First-principles data

Within r²SCAN, Fe5Co6Zn in Immm is found to have a minimum Fe–Co interatomic distance of 2.42 angstrom and a minimum Co–Zn interatomic distance of 2.48 angstrom. Within r²SCAN, Cu2Co3PdSe8 in R3m is found to have an average imaginary part of the interband relative permittivity (800–2500 nm) of 26. Within r²SCAN+rVV10, BiCuSe3 in C2/m is found to have a volume per atom of 26.6 Å3/atom. Within r²SCAN+U, TiNaCs₂F₆ in C2/m is found to have a width of the fully spin-polarized energy window below the VBM of 4.49 eV and a spin splitting between the conduction band edges of 0.65 eV.